Relaxed structures from a DFT study of a Ga vacancy near the interface of SiO2 on the polar faces of GaN

They can include metastable forms and reference structures, such as a clean host or a free molecule. Learned potentials proposed many of the starting structures, and made any amorphous part.

A periodic cell (Ga78H6N75O73Si33, charge +3), relaxed in r2SCAN:
265
Lattice="11.4786 0 0 -0.4415 11.4701 0 0.483 -0.349 25.1699" pbc="T T T"
N 2.295 8.857 0.429
N 8.452 7.208 0.503
N 4.586 11.125 0.599
N 9.373 4.189 0.706
N 6.241 4.888 0.737
N 3.212 5.742 0.713
N 0.11 6.489 0.708
N 5.401 8.017 0.674
N 1.882 0.471 0.846
N 10.704 9.572 0.821
N 7.712 10.36 0.843
N 10.306 1.192 0.913
N 7.189 1.931 0.899
N 0.999 3.478 0.855
N 4.098 2.73 0.958
Ga 10.245 7.745 1.232
Ga 4.063 9.355 1.197
Ga 3.71 0.89 1.343
Ga 8.005 5.442 1.253
Ga 1.871 7.074 1.25
Ga 7.19 8.551 1.299
Ga 1.023 10.098 1.308
Ga 6.751 0.116 1.377
Ga 8.968 2.439 1.431
Ga 2.752 4.006 1.432
Ga 11.114 4.751 1.354
Ga 4.989 6.211 1.354
Ga 0.557 1.711 1.495
Ga 5.869 3.193 1.513
Ga 9.445 10.889 1.484
N 8.047 5.493 3.246
N 1.892 7.056 3.248
N 10.25 7.787 3.231
N 4.084 9.33 3.204
N 6.743 0.118 3.343
N 3.671 0.898 3.331
N 11.138 4.735 3.325
N 4.98 6.25 3.298
N 7.184 8.531 3.268
N 1.019 10.08 3.281
N 0.573 1.685 3.426
N 8.945 2.44 3.395
N 5.861 3.19 3.435
N 2.759 3.984 3.372
N 9.412 10.847 3.416
Ga 3.211 5.78 3.941
Ga 0.113 6.535 3.896
Ga 8.505 7.262 3.926
Ga 5.405 8.051 3.906
Ga 2.349 8.824 3.923
Ga 10.742 9.546 3.94
Ga 1.907 0.385 3.965
Ga 10.279 1.169 4.027
Ga 7.183 1.895 4.007
Ga 4.076 2.684 4.001
Ga 0.991 3.483 3.994
Ga 9.367 4.248 3.958
Ga 6.307 4.997 3.972
Ga 7.625 10.297 3.976
Ga 4.535 11.084 3.957
N 8.63 7.155 5.832
N 5.231 8.002 5.814
N 1.89 0.394 5.925
N 7.163 1.921 5.948
N 0.987 3.473 5.935
N 9.364 4.245 5.918
N 6.293 4.999 5.929
N 3.21 5.761 5.898
N 0.132 6.531 5.881
N 2.341 8.844 5.895
N 10.753 9.57 5.906
N 7.671 10.475 5.881
N 4.536 11.104 5.927
N 10.287 1.178 5.978
N 4.067 2.699 5.957
Ga 8.923 2.449 6.55
Ga 11.138 4.746 6.535
Ga 1.91 7.059 6.508
Ga 6.737 0.116 6.589
Ga 3.644 0.901 6.567
Ga 0.594 1.681 6.582
Ga 5.841 3.22 6.567
Ga 2.744 3.996 6.565
Ga 8.023 5.529 6.609
Ga 4.992 6.282 6.583
Ga 10.254 7.82 6.552
Ga 4.127 9.335 6.587
Ga 1.012 10.103 6.593
Ga 9.407 10.813 6.571
N 1.934 7.055 8.447
N 6.758 0.152 8.539
N 3.641 0.906 8.519
N 0.61 1.677 8.536
N 8.92 2.456 8.474
N 5.84 3.235 8.511
N 2.716 4.013 8.514
N 11.143 4.722 8.488
N 4.986 6.275 8.548
N 10.271 7.805 8.501
N 9.44 10.823 8.516
N 8.031 5.509 8.565
N 4.123 9.326 8.554
N 1.012 10.103 8.567
N 7.207 8.58 8.805
Ga 10.274 1.185 9.037
Ga 0.16 6.528 9.002
Ga 7.162 1.959 9.146
Ga 4.052 2.727 9.076
Ga 9.373 4.22 9.143
Ga 4.542 11.139 9.149
Ga 0.975 3.461 9.205
Ga 3.213 5.774 9.172
Ga 8.528 7.276 9.204
Ga 5.44 8.034 9.217
Ga 2.337 8.813 9.15
Ga 10.747 9.549 9.235
Ga 7.675 10.374 9.177
Ga 1.909 0.406 9.255
Ga 6.265 4.985 9.256
N 10.238 1.192 10.91
N 0.233 6.529 10.876
N 3.99 2.763 10.961
N 7.129 1.966 11.092
N 9.367 4.206 11.079
N 3.231 5.763 11.125
N 2.378 8.811 11.106
N 4.534 11.161 11.123
N 0.905 3.436 11.241
N 8.522 7.26 11.197
N 7.742 10.383 11.152
N 1.931 0.416 11.305
N 6.222 4.954 11.261
N 5.471 8.051 11.254
N 10.79 9.491 11.265
Ga 4.133 9.358 11.528
Ga 11.107 4.848 11.63
Ga 6.79 0.182 11.722
Ga 0.431 1.57 11.75
Ga 8.926 2.417 11.691
Ga 1.902 7.02 11.745
Ga 10.354 7.604 11.709
Ga 9.545 10.919 11.713
Ga 3.75 1.052 11.774
Ga 5.724 3.12 11.752
Ga 2.724 3.99 11.786
Ga 8.021 5.442 11.785
Ga 7.272 8.612 11.894
Ga 1.089 10.05 11.939
Ga 4.935 6.265 11.976
O 10.652 6.072 13.065
O 10.976 0.345 13.2
O 4.9 2.023 13.206
H 2.778 3.943 13.325
H 1.706 6.925 13.284
O 8.909 1.955 13.44
O 6.203 11.219 13.437
O 8.205 5.297 13.564
O 7.437 8.893 13.688
O 1.453 9.757 13.672
O 4.83 6.375 13.79
Si 9.82 0.921 14.277
Si 9.622 5.582 14.261
Si 7.101 10.305 14.427
O 8.516 11.088 14.736
Si 4.978 2.408 14.82
O 3.12 8.034 14.85
O 6.063 3.631 14.865
O 10.182 4.236 14.924
O 3.571 10.596 14.943
Si 2.38 9.48 14.95
Si 3.927 6.653 15.11
O 2.819 5.443 15.231
O 3.516 2.884 15.321
O 9.639 6.824 15.287
O 10.565 1.675 15.487
O 5.455 1.166 15.72
O 0.993 3.462 15.676
O 6.113 10.204 15.716
Si 10.898 3.201 15.942
Si 2.496 3.997 15.914
O 7.367 5.854 16.015
Si 4.747 11.049 15.978
Si 6.783 4.322 16.159
O 1.551 9.548 16.314
Si 8.521 6.951 16.443
O 4.75 6.773 16.528
O 8.193 8.531 16.639
O 7.915 3.307 16.688
O 10.508 9.871 16.846
O 5.619 4.448 17.285
O 10.354 3.379 17.468
O 2.644 4.174 17.485
Si 0.492 9.583 17.514
Si 9.028 9.653 17.485
O 4.229 10.785 17.481
O 8.113 10.977 17.665
Si 5.27 5.935 17.857
O 9.116 6.478 17.868
Si 8.821 3.213 18.044
O 0.519 8.156 18.298
O 0.912 10.781 18.538
O 6.602 6.442 18.67
O 8.581 1.823 18.81
Si 2.749 4.887 18.916
O 4.068 5.836 18.924
Si 4.88 -0.178 19.01
Si 8.012 0.323 18.976
O 9.379 9.196 19.006
O 6.418 0.286 19.12
O 8.344 4.367 19.085
Si 8.133 5.976 19.06
O 1.458 5.807 19.217
O 3.981 1.152 19.258
Si 0.985 7.306 19.598
O 2.909 3.653 19.924
O 4.037 10.059 20.014
Si 1.184 -0.137 20.059
Si 3.102 2.093 20.25
O 1.619 1.412 20.254
O 2.257 8.063 20.252
O 8.142 11.085 20.327
Si 9.421 10.105 20.356
O 8.591 6.622 20.461
O 10.692 11.091 20.499
O 11.229 7.147 20.657
Si 2.867 9.395 20.932
O 1.695 10.501 21.067
Si 9.763 7.373 21.288
O 9.454 8.954 21.481
O 3.915 2.175 21.651
O 5.413 0.073 22.31
O 3.247 8.964 22.473
Si 4.803 1.485 22.775
O 9.672 6.757 22.822
O 5.715 8.96 23.399
O 4.913 4.452 23.501
O 11.071 4.565 23.548
O 1.128 7.636 23.495
O 9.748 2.213 23.646
O 6.013 2.261 23.551
O 8.373 4.425 23.628
O 2.317 5.02 23.563
O 6.969 6.546 23.646
O 1.117 1.204 23.743
O 7.781 -0.243 23.809
O 4.279 6.893 23.78
O 8.292 8.628 23.835
Si 2.278 8.708 23.762
O 9.911 10.643 23.836
Ga 5.595 10.696 23.778
O 3.708 0.98 23.925
Ga 6.616 4.044 23.945
Ga 0.754 5.893 23.897
Si 8.528 7.042 23.922
O 1.598 10.191 23.883
Si 9.79 3.76 24.044
Ga 10.852 0.886 24.081
Si 3.764 5.375 24.081
Si 5.733 7.553 24.067
Si 2.298 0.269 24.249
Si 8.438 10.163 24.234
H 7.658 1.546 25.042
H 1.489 3.077 24.999
H 11.132 9.351 24.974
H 4.657 2.409 25.112

A periodic cell (Ga78H6N75O73Si33, charge +3), relaxed in r2SCAN:
265
Lattice="11.4786 0 0 -0.4415 11.4701 0 0.483 -0.349 25.1699" pbc="T T T"
N 2.314 8.857 0.418
N 8.469 7.211 0.486
N 4.6 11.125 0.605
N 9.394 4.183 0.68
N 6.236 4.876 0.702
N 3.231 5.729 0.688
N 0.136 6.489 0.674
N 5.422 8.014 0.678
N 1.892 0.463 0.845
N 1.018 3.466 0.833
N 10.716 9.572 0.818
N 10.309 1.194 0.927
N 7.211 1.932 0.92
N 7.721 10.347 0.858
N 4.107 2.719 0.953
Ga 8.005 5.43 1.183
Ga 1.897 7.071 1.225
Ga 10.271 7.738 1.209
Ga 4.082 9.353 1.198
Ga 3.717 0.883 1.346
Ga 11.141 4.752 1.312
Ga 5.001 6.205 1.343
Ga 7.21 8.536 1.321
Ga 1.036 10.089 1.306
Ga 6.765 0.113 1.385
Ga 8.988 2.454 1.449
Ga 2.765 4.002 1.419
Ga 0.57 1.707 1.49
Ga 5.875 3.191 1.504
Ga 9.455 10.885 1.488
N 8.017 5.477 3.149
N 1.931 7.064 3.217
N 10.276 7.772 3.206
N 4.109 9.33 3.204
N 3.672 0.892 3.332
N 11.169 4.751 3.278
N 4.99 6.25 3.287
N 7.223 8.501 3.312
N 1.025 10.072 3.28
N 6.76 0.119 3.351
N 0.579 1.685 3.422
N 8.962 2.482 3.447
N 5.856 3.187 3.43
N 2.763 3.984 3.362
N 9.418 10.847 3.421
Ga 9.378 4.326 3.874
Ga 6.309 4.993 3.947
Ga 3.224 5.778 3.931
Ga 0.169 6.543 3.875
Ga 8.549 7.181 3.855
Ga 5.422 8.044 3.915
Ga 2.37 8.827 3.915
Ga 10.744 9.53 3.924
Ga 1.906 0.378 3.962
Ga 10.289 1.171 4.014
Ga 7.182 1.904 3.994
Ga 4.07 2.68 3.993
Ga 0.992 3.487 3.974
Ga 7.634 10.29 3.99
Ga 4.544 11.085 3.952
N 9.412 4.993 5.739
N 8.96 6.599 5.718
N 5.236 8.003 5.828
N 1.862 0.385 5.924
N 7.12 1.929 5.943
N 0.95 3.484 5.919
N 6.232 4.983 5.916
N 3.228 5.752 5.888
N 0.284 6.574 5.854
N 2.361 8.868 5.888
N 10.724 9.509 5.893
N 7.656 10.459 5.893
N 4.523 11.109 5.923
N 10.292 1.158 5.973
N 4.033 2.688 5.953
Ga 11.211 4.849 6.52
Ga 1.987 7.081 6.514
Ga 10.358 7.722 6.531
Ga 6.713 0.078 6.589
Ga 3.621 0.89 6.566
Ga 0.591 1.692 6.584
Ga 8.84 2.151 6.631
Ga 5.79 3.21 6.576
Ga 2.724 3.999 6.559
Ga 4.96 6.285 6.591
Ga 4.134 9.341 6.589
Ga 0.999 10.084 6.583
Ga 9.4 10.743 6.573
Ga 7.82 5.504 6.764
N 6.75 0.158 8.541
N 3.627 0.902 8.519
N 0.601 1.68 8.534
N 8.91 2.462 8.473
N 5.819 3.238 8.521
N 2.7 4.016 8.509
N 11.13 4.73 8.463
N 1.937 7.059 8.452
N 10.254 7.788 8.48
N 9.43 10.817 8.514
N 7.987 5.503 8.641
N 4.975 6.273 8.559
N 4.119 9.329 8.558
N 0.998 10.095 8.561
N 7.194 8.575 8.79
Ga 0.164 6.532 9.012
Ga 10.286 1.167 9.051
Ga 4.023 2.723 9.085
Ga 9.377 4.233 9.144
Ga 7.124 1.961 9.171
Ga 0.961 3.466 9.204
Ga 3.2 5.774 9.189
Ga 8.519 7.291 9.228
Ga 5.432 8.035 9.229
Ga 2.332 8.815 9.157
Ga 10.736 9.536 9.229
Ga 7.662 10.368 9.181
Ga 4.53 11.139 9.155
Ga 1.896 0.399 9.253
Ga 6.211 4.977 9.318
N 10.221 1.192 10.913
N 0.22 6.529 10.878
N 3.976 2.763 10.969
N 7.115 1.969 11.104
N 9.355 4.206 11.073
N 3.217 5.764 11.135
N 2.368 8.814 11.11
N 4.524 11.162 11.129
N 0.887 3.435 11.233
N 8.512 7.262 11.209
N 7.73 10.382 11.151
N 1.916 0.415 11.3
N 6.201 4.951 11.299
N 5.46 8.052 11.267
N 10.778 9.487 11.263
Ga 4.121 9.358 11.538
Ga 11.098 4.848 11.634
Ga 6.782 0.176 11.729
Ga 8.915 2.421 11.698
Ga 10.346 7.601 11.719
Ga 9.534 10.914 11.715
Ga 3.734 1.05 11.776
Ga 0.419 1.571 11.754
Ga 5.703 3.117 11.78
Ga 2.706 3.991 11.8
Ga 8.011 5.443 11.795
Ga 1.888 7.021 11.761
Ga 7.261 8.615 11.903
Ga 1.078 10.049 11.939
Ga 4.912 6.271 11.998
O 10.642 6.063 13.069
O 10.97 0.351 13.198
O 4.886 2.026 13.218
H 2.738 3.937 13.335
H 1.683 6.946 13.295
O 8.911 1.966 13.446
O 6.199 11.234 13.447
O 8.204 5.28 13.571
O 7.429 8.9 13.695
O 1.45 9.77 13.673
O 4.819 6.379 13.811
Si 9.819 0.926 14.281
Si 9.618 5.576 14.269
Si 7.095 10.313 14.431
O 8.514 11.094 14.735
Si 4.971 2.413 14.832
O 6.057 3.636 14.87
O 10.182 4.237 14.938
O 3.115 8.046 14.861
O 3.571 10.607 14.937
Si 2.378 9.492 14.951
Si 3.916 6.664 15.13
O 3.513 2.891 15.334
O 2.81 5.453 15.257
O 9.63 6.826 15.285
O 10.565 1.675 15.492
O 5.452 1.173 15.731
O 0.992 3.463 15.695
O 6.111 10.212 15.723
Si 2.493 4.003 15.93
Si 10.898 3.2 15.954
O 7.357 5.864 16.015
Si 4.743 11.056 15.979
Si 6.776 4.332 16.162
O 1.549 9.569 16.314
Si 8.513 6.957 16.442
O 4.742 6.788 16.546
O 8.19 8.538 16.641
O 7.911 3.32 16.692
O 10.506 9.874 16.842
O 5.613 4.458 17.289
O 10.349 3.377 17.478
O 2.646 4.171 17.501
Si 0.49 9.59 17.513
Si 9.027 9.66 17.483
O 4.218 10.788 17.479
O 8.115 10.985 17.664
Si 5.266 5.943 17.867
O 9.11 6.48 17.866
Si 8.815 3.22 18.049
O 0.522 8.159 18.289
O 0.904 10.784 18.543
O 6.6 6.449 18.676
O 8.572 1.83 18.813
Si 2.749 4.89 18.928
O 4.068 5.838 18.939
Si 4.875 -0.171 19.004
Si 8.007 0.328 18.974
O 9.382 9.205 19.005
O 6.414 0.29 19.112
O 8.34 4.374 19.092
Si 8.13 5.982 19.063
O 1.458 5.812 19.221
O 3.977 1.161 19.252
Si 0.988 7.314 19.593
O 2.907 3.659 19.941
O 4.037 10.069 20.012
Si 1.18 -0.131 20.063
Si 3.099 2.095 20.25
O 2.259 8.073 20.246
O 1.616 1.417 20.254
O 8.137 11.09 20.324
Si 9.419 10.114 20.356
O 8.593 6.63 20.46
O 10.689 11.1 20.506
O 11.232 7.159 20.651
Si 2.869 9.403 20.928
O 1.695 10.507 21.068
Si 9.767 7.383 21.283
O 9.454 8.963 21.48
O 3.913 2.164 21.651
O 5.433 0.069 22.309
O 3.261 8.971 22.465
Si 4.806 1.475 22.769
O 9.683 6.766 22.817
O 4.934 4.466 23.445
O 5.72 8.967 23.41
O 11.083 4.563 23.521
O 2.338 5.017 23.535
O 1.15 7.632 23.475
O 9.763 2.203 23.618
O 6.006 2.259 23.551
O 8.384 4.411 23.614
O 6.985 6.552 23.64
O 7.792 -0.232 23.834
O 1.124 1.198 23.75
O 4.298 6.894 23.776
O 8.292 8.64 23.824
Si 2.293 8.707 23.756
Ga 5.607 10.704 23.788
O 3.716 0.963 23.92
Ga 6.623 4.038 23.922
Ga 0.773 5.887 23.869
Si 8.54 7.059 23.915
O 1.601 10.184 23.879
O 9.919 10.64 23.854
Si 9.807 3.749 24.018
Ga 10.858 0.884 24.089
Si 3.785 5.37 24.056
Si 5.75 7.556 24.069
Si 2.305 0.259 24.249
Si 8.445 10.165 24.249
H 1.516 3.049 24.979
H 11.146 9.362 24.973
H 7.697 1.545 25.062
H 4.669 2.392 25.107

A periodic cell (Ga78H6N75O73Si33, charge +3), relaxed in r2SCAN:
265
Lattice="11.4786 0 0 -0.4415 11.4701 0 0.483 -0.349 25.1699" pbc="T T T"
N 2.333 8.857 0.439
N 8.486 7.178 0.499
N 4.569 11.114 0.585
N 9.405 4.195 0.696
N 3.249 5.76 0.727
N 0.14 6.491 0.699
N 5.419 8.024 0.663
N 1.896 0.48 0.832
N 1.036 3.498 0.84
N 6.256 4.914 0.755
N 10.753 9.554 0.796
N 10.343 1.229 0.886
N 7.208 1.982 0.885
N 7.751 10.351 0.948
N 4.12 2.744 0.959
Ga 6.736 0.169 1.231
Ga 1.893 7.075 1.249
Ga 10.275 7.729 1.23
Ga 7.213 8.487 1.246
Ga 4.09 9.349 1.205
Ga 3.716 0.907 1.316
Ga 11.141 4.759 1.345
Ga 8.032 5.427 1.264
Ga 1.069 10.101 1.284
Ga 8.997 2.456 1.415
Ga 2.782 4.027 1.428
Ga 5.013 6.234 1.381
Ga 9.56 10.922 1.401
Ga 0.595 1.738 1.472
Ga 5.879 3.226 1.52
N 8.071 5.5 3.246
N 1.917 7.059 3.249
N 10.277 7.786 3.216
N 7.224 8.515 3.244
N 6.745 0.153 3.311
N 3.685 0.913 3.321
N 11.158 4.738 3.313
N 4.134 9.323 3.255
N 1.051 10.083 3.266
N 0.6 1.701 3.407
N 8.961 2.447 3.379
N 5.873 3.216 3.445
N 2.787 4.011 3.373
N 5.019 6.319 3.364
Ga 7.668 10.335 3.4
N 9.471 10.864 3.395
Ga 1.918 0.391 3.936
Ga 0.137 6.533 3.894
Ga 5.492 8.103 3.94
Ga 2.368 8.819 3.906
Ga 10.777 9.525 3.896
Ga 4.541 11.101 3.915
Ga 10.306 1.201 3.977
Ga 7.201 1.925 3.964
Ga 4.087 2.703 3.987
Ga 1.015 3.502 3.977
Ga 9.387 4.259 3.952
Ga 6.339 5.024 3.974
Ga 3.24 5.803 3.952
Ga 8.553 7.253 3.963
N 8.575 7.226 5.844
N 1.87 0.379 5.91
N 10.276 1.167 5.941
N 7.172 1.918 5.92
N 1.008 3.483 5.919
N 9.371 4.22 5.91
N 6.313 5.029 5.933
N 3.28 5.805 5.912
N 0.16 6.525 5.878
N 2.374 8.819 5.886
N 10.787 9.528 5.868
N 4.498 11.102 5.905
N 4.074 2.711 5.952
N 5.584 8.162 6.141
Ga 8.934 2.463 6.534
Ga 11.139 4.744 6.514
Ga 8.075 5.565 6.548
Ga 1.912 7.03 6.514
Ga 10.229 7.759 6.499
Ga 3.585 0.941 6.559
Ga 0.617 1.717 6.561
Ga 5.837 3.271 6.556
Ga 2.754 4.027 6.56
Ga 5.018 6.258 6.646
Ga 4.038 9.373 6.636
Ga 1.058 10.068 6.581
Ga 9.752 10.886 6.605
Ga 6.486 0.351 6.659
N 6.63 8.85 6.806
N 6.776 8.729 8.074
N 1.912 7.044 8.444
N 9.399 10.792 8.448
N 6.696 0.165 8.52
N 3.601 0.903 8.507
N 0.569 1.658 8.513
N 8.884 2.437 8.455
N 5.815 3.227 8.5
N 2.681 3.998 8.502
N 11.112 4.706 8.467
N 7.992 5.492 8.541
N 10.236 7.801 8.477
N 4.939 6.222 8.581
N 4.036 9.335 8.573
N 0.967 10.091 8.559
Ga 10.238 1.189 9.03
Ga 0.16 6.496 9.004
Ga 4.016 2.728 9.088
Ga 9.36 4.187 9.131
Ga 7.626 10.374 9.06
Ga 7.136 1.984 9.165
Ga 0.943 3.449 9.206
Ga 3.156 5.74 9.221
Ga 5.289 7.976 9.216
Ga 2.261 8.786 9.196
Ga 4.463 11.136 9.188
Ga 1.868 0.399 9.262
Ga 6.234 4.963 9.285
Ga 8.683 7.076 9.269
Ga 10.723 9.512 9.252
N 10.188 1.159 10.886
N 0.189 6.516 10.864
N 3.956 2.751 10.963
N 7.687 10.322 10.987
N 7.094 1.948 11.086
N 9.321 4.194 11.065
N 3.182 5.753 11.135
N 2.333 8.79 11.129
N 4.49 11.146 11.135
N 0.855 3.413 11.221
N 8.477 7.251 11.15
N 5.449 8.048 11.183
N 1.896 0.404 11.295
N 6.182 4.936 11.272
N 10.75 9.473 11.264
Ga 4.085 9.337 11.536
Ga 11.072 4.836 11.62
Ga 6.772 0.141 11.671
Ga 0.386 1.552 11.75
Ga 8.891 2.405 11.686
Ga 10.334 7.581 11.734
Ga 9.49 10.89 11.676
Ga 3.713 1.056 11.802
Ga 5.681 3.101 11.774
Ga 2.676 3.978 11.827
Ga 7.975 5.415 11.801
Ga 1.852 6.986 11.83
Ga 7.231 8.609 11.849
Ga 4.877 6.247 11.983
Ga 1.062 10.043 11.965
O 10.568 6.078 13.037
O 10.951 0.336 13.162
O 4.863 2.029 13.218
H 2.695 3.885 13.345
H 1.6 6.924 13.33
O 8.918 1.974 13.432
O 6.246 11.268 13.397
O 8.151 5.324 13.574
O 7.473 8.938 13.615
O 1.45 9.796 13.691
O 4.814 6.442 13.78
Si 9.824 0.93 14.266
Si 9.577 5.59 14.265
Si 7.105 10.333 14.389
O 8.524 11.101 14.73
Si 4.963 2.424 14.838
O 6.051 3.648 14.856
O 10.154 4.237 14.893
O 3.126 8.078 14.893
O 3.575 10.638 14.932
Si 2.386 9.515 14.969
Si 3.932 6.693 15.129
O 2.854 5.471 15.282
O 9.631 6.831 15.288
O 3.512 2.896 15.356
O 10.597 1.69 15.451
O 0.988 3.521 15.649
O 5.477 1.184 15.718
O 6.115 10.209 15.67
Si 10.904 3.224 15.916
Si 2.499 4.029 15.936
O 7.38 5.856 16.024
Si 4.762 11.068 15.967
Si 6.771 4.332 16.158
O 1.559 9.625 16.331
O 4.788 6.817 16.529
Si 8.523 6.962 16.456
O 8.201 8.544 16.649
O 7.898 3.309 16.684
O 10.511 9.891 16.852
O 5.605 4.466 17.277
O 10.346 3.393 17.437
O 2.6 4.148 17.515
Si 0.498 9.618 17.527
Si 9.035 9.668 17.495
O 4.257 10.809 17.474
O 8.108 10.983 17.671
Si 5.265 5.957 17.852
O 9.122 6.493 17.879
Si 8.82 3.224 18.029
O 0.541 8.179 18.29
O 0.893 10.81 18.569
O 6.602 6.445 18.675
O 8.599 1.835 18.8
Si 2.742 4.89 18.928
O 4.055 5.849 18.907
Si 4.889 -0.158 19.008
Si 8.017 0.341 18.979
O 9.4 9.225 19.02
O 6.426 0.311 19.131
O 8.349 4.375 19.077
Si 8.131 5.983 19.063
O 1.454 5.82 19.233
O 3.984 1.166 19.271
Si 0.995 7.327 19.595
O 2.922 3.675 19.956
O 4.047 10.064 19.992
Si 1.197 -0.115 20.096
O 1.643 1.428 20.304
Si 3.128 2.115 20.281
O 2.266 8.076 20.257
O 8.156 11.115 20.333
Si 9.43 10.13 20.373
O 8.591 6.63 20.463
O 11.227 7.194 20.646
O 10.709 11.102 20.557
Si 2.89 9.407 20.926
O 1.717 10.509 21.084
Si 9.76 7.397 21.278
O 9.422 8.972 21.497
O 3.969 2.208 21.667
O 5.413 0.076 22.285
O 3.288 8.975 22.464
Si 4.862 1.497 22.781
O 9.686 6.774 22.811
O 5.778 8.948 23.361
O 4.942 4.489 23.504
O 11.086 4.584 23.531
O 1.164 7.641 23.496
O 9.755 2.234 23.623
O 6.065 2.255 23.585
O 2.343 5.015 23.589
O 6.981 6.552 23.636
O 1.141 1.191 23.708
O 8.389 4.462 23.659
Si 2.324 8.703 23.749
Ga 5.57 10.674 23.716
O 4.27 6.925 23.79
O 3.739 0.998 23.933
Ga 6.622 4.027 23.946
Ga 0.783 5.898 23.892
Si 8.546 7.008 23.919
O 8.323 8.613 23.923
O 1.642 10.186 23.891
O 9.903 10.662 23.882
O 7.752 -0.269 23.969
Si 9.811 3.779 24.036
Si 5.743 7.551 24.047
Ga 10.873 0.917 24.054
Si 3.792 5.389 24.086
Si 2.332 0.275 24.226
Si 8.452 10.15 24.293
H 11.206 9.306 24.946
H 7.66 1.645 25.027
H 1.537 3.11 24.985
H 4.695 2.428 25.112
